Computed values

Calculations on C_Si in β-silicon nitride (charge -2, C1 symmetry) with HSE06 at r2SCAN's lattice (remark: the defect has a further local mode, which wasn't calculated) yield an interatomic distance d_C–N from the defect C, averaged over 3 adjacent N atoms of 1.510 Å.